[r2SCAN+rVV10] bare Mo(110), band of the wag of H bonded to Mo and Si (one mode per cell) at the reacting site before the step Cl* + SiH3* → SiH3Cl (earlier: SiH3Cl dissociates at its bond to Cl), 1.1 nm² cell (remark: not checked against measurements): out-of-plane IR intensity per cell = 0.1 km/mol
[PBEsol] Si(001)-(2×1) slab with the remaining surface sites passivated by hydrogen, band of the Ge-H stretch of GeH2 bonded to two Si (the lower in wavenumber of 2 such; one mode per cell) at the reacting site before the step Cl* + H* → HCl(g) (with one atom from each of two neighbouring top atoms that aren't dimerised (SiH-Cl and GeH-H); each site atom also has an outer H), lateral cell size 2.4 nm² (remark: not checked against measurements): out-of-plane IR intensity per cell = 4.5 km/mol
[rev-vdW-DF2] SH/H-terminated Ge(100)-(2×1) (one of each per dimer, all SH on the same side of the dimer row), band of the Mo-Cl stretch of Cl bonded to Mo (mixed with the skeletal bend at Mo bonded to Cl, two O and S; one mode per cell) at the reacting site after the step S-H* + MoO2Cl2 → S-MoO2Cl* + HCl, lateral cell size 1.3 nm² (remark: not checked against measurements; the product may have lower forms): out-of-plane IR intensity per cell = 0.1 km/mol
[PBEsol] hydroxylated monoclinic HfO2(-111), with 2.3 terminal OH and 2.3 bridging OH per nm², band of the antisymmetric C-H stretch of CH2 bonded to C and Ga (mixed with the antisymmetric C-H stretch of CH3 bonded to C; one mode per cell) at the reacting site after the step O-H* + GaEt3 → O-GaEt2* + C2H6, 1.3 nm² cell (remark: not checked against measurements; the product may have lower forms): out-of-plane IR intensity per cell = 0.4 km/mol
[r2SCAN+rVV10] hydroxylated alpha-Al2O3 (0001) carrying 15.3 × 10¹⁴ bridging OH/cm², band of the O-H stretch of OH bonded to two Al (the lower in wavenumber of 2 such; one mode per cell) at the reacting site before the step O-H* + Ru(EtCp)2 → O-Ru(EtCp)* + EtCpH, lateral cell size 1.4 nm² (remark: not checked against measurements): out-of-plane IR intensity per cell = 7.3 km/mol
[rev-vdW-DF2] β-Si3N4(0001) with surface densities of 6.0 nm⁻² for NH2 and 6.0 nm⁻² for NH, band of the symmetric Si-O stretch of O bonded to C and Si (mixed with the Si-C stretch of CH2 bonded to C and Si; skeletal bend at Si bonded to C, N and two O; the higher in wavenumber of 2 such; one mode per cell) at the reacting site after the step N-H* + Si(nPr)(OMe)3 → N-Si(nPr)(OMe)2* + MeOH, lateral cell size 1.5 nm² (remark: not checked against measurements; the product may have lower forms): out-of-plane IR intensity per cell = 3.8 km/mol
[PBEsol] α-cristobalite SiO2(101) with 4.9 single silanols per nm², band of the S-H stretch of SH bonded to Hf (one mode per cell) at the reacting site after the step O-HfI3* + H2S → O-HfI2(SH)* + HI (earlier: HfI4 binds at O-H and loses I as HI), 1.6 nm² cell (remark: not checked against measurements; the product may have lower forms): out-of-plane IR intensity per cell = 0.1 km/mol
[r2SCAN+rVV10] OH-terminated amorphous InGaZnO4 (6.9 OH nm⁻²), band of the Ga-O stretch of O bonded to Ga and Mo (mixed with the Mo-O stretch of O bonded to Ga and Mo; the higher in wavenumber of 2 such; one mode per cell) at the reacting site after the step O-H* + O-MoO2Cl* → (O)2MoO2* + HCl (earlier: MoO2Cl2 binds at O-H and loses Cl as HCl), lateral cell size 1.2 nm² (remark: not checked against measurements; one small patch, and a learned potential made the glass; the product may have lower forms): out-of-plane IR intensity per cell = 2.5 km/mol
[PBEsol] bare InP(110), band of the symmetric N-C stretch of CH3 bonded to N (one mode per cell) at the reacting site after the step SiMe3(NMe2) → SiMe3* + NMe2*, 1.5 nm² cell (remark: not checked against measurements; the product may have lower forms): out-of-plane IR intensity per cell = 13 km/mol
[PBEsol] clean (100) surface of copper, band of the antisymmetric C-H stretch of CH3 bonded to Si (6 modes per cell) at the reacting site after the step SiMe3(NMe2) → SiMe3* + NMe2*, lateral cell size 1.0 nm² (remark: not checked against measurements; the product may have lower forms): out-of-plane IR intensity per cell = 13 km/mol
[r2SCAN+rVV10] clean (111) surface of silver, band of the antisymmetric deformation of CH3 bonded to N (the higher in wavenumber of 2 such; 2 modes per cell) at the reacting site after the step SiMe3(NMe2) → SiMe3* + NMe2*, lateral cell size 1.2 nm² (remark: not checked against measurements; the product may have lower forms): out-of-plane IR intensity per cell = 3.2 km/mol
[PBEsol] clean GaAs(110) slab, band of the symmetric C-H stretch of CH3 bonded to N (2 modes per cell) at the reacting site after the step SiMe3(NMe2) → SiMe3* + NMe2*, lateral cell size 1.4 nm² (remark: not checked against measurements; the product may have lower forms; rough, from few k-points): integrated IR absorption intensity per cell, summed over both in-plane polarisations = 450 km/mol